Ti₃W₃Ru₇ [#160] by PET-OMat-S (machine-learned potential) (remark: without LO-TO splitting) → top zone-centre optical mode 314 cm⁻¹
GaAlN₂ [#8] by DFT-PBE → directionally averaged hole effective mass (harmonic mean) 0.564 m₀
K2NiF4-type Sr₂SnO₄ [#139], (100) plane strained biaxially by -1% by DFT-PBEsol → volume per atom 15 Å^3/atom
SrAl₂SnO₆ [#121] by DFT-r2SCAN → length of lattice vector a 5.282 Å, length of lattice vector c 7.402 Å, density 5.730 g/cm³, nearest-neighbor distance averaged over all atoms 1.981 Å
LaC6 [P63/mmc], on the lattice of YbC6 by DFT-PBEsol → nearest-neighbor distance averaged over all atoms 1.609 Å, average nearest-neighbor distance at the 12-coordinate La site 2.614 Å
ScPb₂TaO₆ [#123], starting symmetry: Pmmm by DFT-r2SCAN → total-energy difference E − E_P4/mmm 0.00 meV/atom
TiW₃Al₂C₂ [#164], P3̄m1 configuration, 17% heteroatomic pairs by MACE-MPA-0 (machine-learned potential) → bulk modulus K 213 GPa
Si₃GeO₈ [#65] by HSE06@PBE → calculated E_gap 5.6 eV
HfZrW2Mo2 [Imm2] by PET-MAD-S 1.6 (machine-learned potential) → min. optical phonon freq. at Γ (imag. as negative) 125.7 cm⁻¹
LaLuTa2O8 [C2], -2.4% biaxial strain in the (100) plane by DFT-PBEsol → CBM effective mass 1.36 m₀
ZrAl3-type Pd3Tl [I4/mmm], +0.5% biaxial strain in the (110) plane by DFT-PBEsol → volume per atom 16 Å^3/atom
MoSSe [P-6m2], -0.5% uniaxial strain along [0001] by GFN1-xTB (tight binding) (remark: doubtful: it relaxed to a cell whose proportions differ from the given one's by over 8%) → volume per atom 19 Å^3/atom